{"compound": "NbFeNaS3", "space_group": "No. 11", "method": "r2SCAN", "electron mass (along b) [m_e]": 0.30, "electron mass (normal to the bc plane) [m_e]": 2.4, "electron mass (along c) [m_e]": 11}
{"compound": "SnGaPd", "space_group": "No. 62", "method": "r2SCAN", "plasma frequency [eV]": 5.14, "rms Fermi velocity [×10⁵ m/s]": 7.80, "resistivity times mean free path [×10⁻¹⁶ Ω m²]": 15.0, "lowest plasma frequency [eV]": 4.76, "highest plasma frequency [eV]": 5.57, "resistivity times mean free path along best axis [×10⁻¹⁶ Ω m²]": 12.8}
{"compound": "Ba2Zn3GaGe4", "space_group": "P-4m2", "method": "r2SCAN", "field gradient Vzz (Ba) [×10²¹ V/m²]": 3.18, "field gradient's asymmetry (Ba)": 0.55, "quadrupole coupling size (Ba) [MHz]": 18.1, "highest NQR line (Ba) [MHz]": 9.52, "field gradient Vzz (Ga) [×10²¹ V/m²]": -3.94, "field gradient's asymmetry (Ga)": 0.00}
{"compound": "AgLiBr2", "space_group": "No. 156", "method": "r2SCAN+rVV10", "hole mass (in the ab plane) [m_e]": 1.5, "hole mass (along c) [m_e]": 9.1}
{"compound": "SrSb2F10", "space_group": "No. 9", "method": "r2SCAN+rVV10 shifted to the HSE06 gap", "refractive index at 589 nm (along a)": 1.55, "refractive index at 589 nm (along b)": 1.58, "refractive index at 589 nm (perpendicular to the ab plane)": 1.58}
{"compound": "IrZr5", "space_group": "No. 12", "method": "r2SCAN", "mean Bader charge (Zr) [e]": 0.46, "mean Bader charge (Ir) [e]": -2.28}
{"compound": "BaRuGa3", "space_group": "Pm-3m", "method": "r2SCAN", "nearest neighbours (Ru–Ga) [Å]": 2.42, "nearest neighbours (Ba–Ga) [Å]": 3.42}
{"compound": "Cr3Nb2B4", "space_group": "No. 14", "method": "r2SCAN", "remark": "metallic, and in good metals electrons carry most of the heat", "bulk over shear modulus": 1.36, "longitudinal sound speed [km/s]": 9.03, "transverse sound speed [km/s]": 5.50, "mean sound speed [km/s]": 6.08, "Debye temperature [K]": 842, "minimum lattice thermal conductivity [W/(m K)]": 2.4}
{"compound": "Ga2Sr2BaSi2", "space_group": "No. 71", "method": "r2SCAN", "absorption of a small sphere in water (400 to 700 nm) [μm²/μm³]": 12, "absorption of a small sphere in water (700 to 1350 nm) [μm²/μm³]": 4.3}
{"compound": "Ba5LaIn6", "space_group": "Immm", "method": "r2SCAN", "interband ε2 (0.5 eV)": 54, "interband ε2 (0.75 eV)": 32, "interband ε2 (1 eV)": 20, "interband ε2 (1.25 eV)": 23, "interband ε2 (1.5 eV)": 25, "interband ε2 (2 eV)": 16}
{"compound": "YbFrS2", "space_group": "No. 166", "method": "r2SCAN+rVV10", "volume [Å³ per atom]": 28.7}
{"compound": "Y5Zn2Al", "space_group": "I4/mcm", "method": "r2SCAN", "bulk modulus [GPa]": 55}
{"compound": "Zn2Ra2FrF9", "space_group": "No. 160", "method": "r2SCAN", "electron density of states mass [m_e]": 0.42, "effective density of conduction states at 300 K [per cm³]": 6.8e+18, "distance to the next conduction band [eV]": 2.29, "hole mass [m_e]": 10, "hole density of states mass [m_e]": 27, "effective density of valence states at 300 K [per cm³]": 3.5e+21}
{"compound": "BaCaAg2", "space_group": "P4/mmm", "method": "r2SCAN", "elastic constant (C11) [GPa]": 43.4, "elastic constant (C12) [GPa]": 24.6, "elastic constant (C13) [GPa]": 21.3, "elastic constant (C33) [GPa]": 58.2, "elastic constant (C44) [GPa]": 12.3, "elastic constant (C66) [GPa]": 21.7}
{"compound": "Y4GeSe3", "space_group": "No. 139", "method": "r2SCAN", "permittivity at 633 nm (ε1)": 4.3, "permittivity at 633 nm (ε2)": 5.3}
{"compound": "CrHo3B7", "space_group": "No. 63", "method": "r2SCAN", "nearest neighbours (B–B) [Å]": 1.74, "nearest neighbours (Cr–B) [Å]": 2.28, "nearest neighbours (Ho–B) [Å]": 2.61}
{"compound": "TlRbS", "space_group": "No. 156", "method": "r2SCAN+rVV10", "distance to the next valence band [eV]": 0.59}
{"compound": "C15H12Ag2N4O6S", "space_group": "P-1", "method": "r2SCAN+rVV10", "nearest neighbours (C–H) [Å]": 1.08, "nearest neighbours (O–N) [Å]": 1.24, "nearest neighbours (C–N) [Å]": 1.32, "nearest neighbours (C–C) [Å]": 1.37, "nearest neighbours (C–S) [Å]": 1.78, "nearest neighbours (Ag–N) [Å]": 2.27}
{"compound": "Al4IrCo3", "space_group": "No. 123", "method": "r2SCAN", "bulk modulus [GPa]": 200}
{"compound": "AlZr2Si", "space_group": "No. 11", "method": "r2SCAN", "unscreened plasma energy of free electrons [eV]": 3.55, "least unscreened plasma energy over polarisations [eV]": 2.62, "lowest plasmon [eV]": 16.74, "sunlight absorbed by an opaque piece [%]": 49, "daylight through a 10 nm film [%]": 26, "width of hyperbolic range [eV]": 0.00}
{"compound": "(NH4)2FeCl5·H2O", "space_group": "Pnma", "method": "r2SCAN+U+rVV10", "field gradient Vzz (O) [×10²¹ V/m²]": -15.9, "field gradient's asymmetry (O)": 0.56, "quadrupole coupling size (O) [MHz]": 9.81, "highest NQR line (O) [MHz]": 2.79}
{"compound": "HoNaCs2Cl6", "space_group": "No. 225", "method": "r2SCAN+rVV10 shifted to the HSE06 gap", "remark": "4f levels left out", "refractive index at long wavelengths": 1.68, "electronic permittivity": 2.81, "refractive index at 589 nm": 1.70, "Abbe number": 46, "onset of direct absorption at 1 per μm [eV]": 6.83, "computed onset above band gap [eV]": 0.18}
{"compound": "PaNa3O4", "space_group": "No. 69", "method": "r2SCAN", "distance to the next valence band [eV]": 0.32}
{"compound": "Ni3V2Si", "space_group": "No. 166", "method": "r2SCAN", "net moment [μB per atom]": 0.00}